[B3LYP-D4/C-PCM] hydrolytic cleavage of the silicon–nitrogen bond of the SiCN model compound Si(NH2)3-NHCH3 by H3O⁺ in aqueous acid, 3 additional explicit water molecules, 1 M etchant, associative mechanism (remark: this method missed its lab check; probably overstates the barrier, as another protonated group would leave first; ωB97M-V's Si-N barriers are far below those from measured etch rates): Gibbs free energy at 25 °C of the upper point relative to the lower point (points taken from the ωB97M-V barrier) = 28.9 kJ/mol